Calculated properties

| Compound | Symmetry | Case | Theory | Remark | Result |
|---|---|---|---|---|---|
| corundum (Al2O3) | - | Co_Al defect, charge +1, spin 1/2, about C3 symmetry, nucleus: Al with 6 O at 1.84 to 1.98 Å, 2.8 Å from the atom with the most spin, mean of 3 alike | HSE06 | the isotropic part lacks core polarization | principal ²⁷Al hyperfine value (smallest in size) 4.01 MHz; principal ²⁷Al hyperfine value (middle in size) 4.14 MHz; principal ²⁷Al hyperfine value (largest in size) 7.75 MHz |
| gaseous SiCl2(OSiMe3) | - | name: dichloro(trimethylsiloxo)silicon | binary-encounter-Bethe (BEB) theory on G0W0 levels//ωB97X-D3(BJ) | not checked against measurements | total electron-impact ionization cross section at 70 eV 23.8 Å²; total electron-impact ionization cross section at 100 eV 22.9 Å²; total electron-impact ionization cross section at 200 eV 17.8 Å²; total electron-impact ionization cross section at 500 eV 10.3 Å²; total electron-impact ionization cross section at 1000 eV 6.18 Å² |
| amorphous In-Zn-O with In:Zn = 1:3 | - | O atom (bonded to 1 In and 3 Zn; 3.52 Å from the defect) at an O vacancy with one H 2.1 Å away (charge -1; as H on metal; the missing O was bonded to 2 In and 2 Zn; the metals nearest to the vacant site are Zn at 1.7 Å, In at 2.0 Å, Zn at 2.3 Å, In at 2.6 Å and Zn at 2.6 Å) | HSE06 on r2SCAN geometries | such values missed their lab check; a learned potential made the glass; it may ionize in a larger cell; metals trap two of the electrons, and in HSE06 such forms are almost never as stable as charge +1 | quadrupole coupling C_Q of ¹⁷O -2.78 MHz |
| the reaction CoH(PF3)4* → Co(PF3)4* + H* on Co/Si-terminated CoSi(100) precovered with 2.6 PF3 per nm² | - | 1.56 nm² cell | r2SCAN+rVV10//rev-vdW-DF2 | the same calculation in rev-vdW-DF2 missed its lab check on clean surfaces' barriers; the slab's lower magnetic state isn't used | energy of the transition state relative to the gas-phase reactant -0.34 eV |
| clean Pd(111) | - | ordered monolayer of the amine C18H39N (R-NH2 → RNH2*, R = octadecyl), Γ = 4.36 molecules nm⁻², 2/cell | rev-vdW-DF2 | this kind of calculation missed its lab check; r2SCAN+rVV10's magnetism here may be an artefact; such changes were mostly too negative | change in work function on coating -2.98 eV |
| S on O's site near the interface of amorphous HfO2 on monolayer WS2 | - | 0.7 Å into the amorphous HfO2 from interface 1, at a site bonded to 2 Hf | HISS | one site in one model; a metastable level in HSE06; not converged with the cell's size; the same calculation in HSE06 missed its lab check | transition level above valence band of monolayer WS2 (+2/+1) 1.26 eV |
| AlSb | F-43m | Sb knock-on, E_PKA = 14.3 eV, one run, T = 0 K, 144 atoms, CN = 4 (Al), initial velocity along [0.17 -1 0.01], 48° off the PKA→bonded neighbor vector, impact parameter b = 1.8 Å to Al 4.8 Å ahead | RPBE on r2SCAN geometries | not checked against measurements | potential energy over the perfect crystal's (at the trajectory's highest frame) 10.08 eV |
| single Pt adatom at a triangular-microfacet step edge (B step) on the (111) face of Ir | - | - | transition-state theory on PBEsol with r2SCAN+rVV10's prefactor | the same calculation in r2SCAN+rVV10 missed its lab check on barriers | rate per path of hopping on the terrace (25 °C) 1.4e+07 s⁻¹; rate per path of hopping on the terrace (100 °C) 1.4e+08 s⁻¹; rate per path of hopping on the terrace (250 °C) 2.1e+09 s⁻¹; rate per path of hopping on the terrace (400 °C) 9.3e+09 s⁻¹ |
| Au | Fm-3m | freestanding 1.19-nm-thick (111)-oriented thin film, 5 atomic planes, ordered array of 6.8 Cl adatoms per nm² on the upper surface, at 300 K, current flow in the [10-1] direction | PBEsol + non-self-consistent spin-orbit coupling on rescaled r2SCAN geometries | not checked against measurements; the adsorbed atoms are so close that they probably repel and overlap | ballistic conductance per width 10.2 G₀/nm; ballistic conductance per cross-sectional area 0.672 ×10¹⁵ S/m²; ratio to the bulk's ballistic conductance per area 0.733; ratio to the bulk's conductivity (at the same constant relaxation time) 0.515; ratio to the clean film's ballistic conductance (along the same crystal direction) 0.713 |
| fluorine-terminated m-ZrO2(-111) with a F surface density of 18.0 nm⁻² | - | reaction Zr(OiPr)2* + 2 F* → Zr vacancy + ZrF2(OiPr)2(g) at a top Zr atom (originally bonded to 6 F; already out on the surface, 6.4 Å from its lattice site), for a reconstructed variant of the surface, lateral cell area 1.33 nm² | r2SCAN+rVV10 | not checked against measurements; includes a rearrangement of the surface; the last uptake includes an O atom's return to its site; the surface has many rebuilt forms, and lower ones may exist; the surface is metastable, as it has a lower form | desorption energy of the etch product 3.39 eV |
| clean AlN(10-10) | - | I atom (bonded to Si) of intact adsorbed SiH2I2, at a coverage of 1.08/nm² | r2SCAN ΔSCF on r2SCAN+rVV10 geometries | its lab check passed, but had no case like this; at best metastable, as a reacted form is lower | core-level I 3d5/2 binding energy (from the vacuum level of the adsorbate-free surface, calibrated to one measured line) 625.19 eV |
| amorphous Ga-Zn-O with Ga:Zn = 1:2 | - | Zn atom (bonded to 5 O; 3.91 Å from the defect) at an O vacancy holding two H (charge +2; as one H on metal and a hydroxyl; the missing O was bonded to 1 Ga and 3 Zn; nearest metals Ga at 1.7 Å, Zn at 2.3 Å, Zn at 2.8 Å, Zn at 3.0 Å and Zn at 3.4 Å) | r2SCAN | not checked against measurements; a learned potential made the glass; without the cell's charged background, about 0.2 eV higher per unit of positive charge; with the core hole its sign may differ | initial-state Zn 1s binding-energy shift (relative to its element's mean in the defect-free film) -0.05 eV; initial-state Zn 1s binding-energy shift (relative to the same atom without the defect) -0.03 eV |
| SiH3CH3* → SiH2CH3* + H* step on Si-terminated TaSi2(10-12) at a CH3 precoverage of 7.9 nm⁻² | - | supercell area of 1.53 nm² | harmonic transition-state theory on rev-vdW-DF2 | this method missed its lab check on clean surfaces' barriers; the layer has a lower arrangement that the search missed; the surface itself rearranges; counts from the reactant's rearranged layer; the top may be too high, as its layer is in a higher form than the reactant's; only an estimate, as no saddle converged | log10 of the reaction probability per collision from the gas (300 °C, if the layer doesn't block it) -5.9 |
| CF2 adsorbed on bare IrO2(110) | - | coverage 0.83 per nm², intact | r2SCAN+rVV10 | the thin slab distorts; at best metastable, as a reacted form is lower in r2SCAN+rVV10 | shortest bond from adsorbate C to surface Ir 2.08 Å; shortest bond from adsorbate C to surface O 1.44 Å; largest change in C-F bond length on adsorption 0.043 Å |
| Si40O40N18C10H14 model of amorphous SiOCN with 11 at.% hydrogen | - | reaction Si-N + CH3OH → Si-OCH3 + H-N of one molecule with one Si-N bond, one 1.72 Å Si-N bond singled out for a low TS, attacked Si center bearing 1 O and 3 N, outgoing N attached to 1 H and 2 Si with its other bonds 116° and 116° from the one that breaks | r2SCAN+rVV10 | this method missed its lab check on reaction energies; the glass is a bond-switching model; the attacked bond doesn't fully break | free energy of reaction (each gas at 1 bar, 25 °C) -0.07 eV; free energy of reaction (each gas at 1 bar, 400 °C) 0.59 eV; free energy of reaction (each gas at 1 bar, 900 °C) 1.44 eV |
| bare (001) surface of C54-TiSi2 | - | Mo atom (bonded to O and 4 Cl, and to 2 Si and Ti of the surface) of intact adsorbed MoOCl4, at a coverage of 0.64/nm² | RPBE ΔSCF on r2SCAN+rVV10 geometries | not checked against measurements; the thin slab distorts; the surface is metastable, as it has a lower form; partly dissociated, with a bond stretched by over 18%; at best metastable, as a reacted form is lower; about the mean of a spin-split line; less sure for a transition metal in a compound | core-level Mo 3d5/2 binding-energy shift (relative to Mo bonded to O and 4 Cl in gaseous MoOCl4, after adding the adsorbate-free surface's work function) -7.50 eV |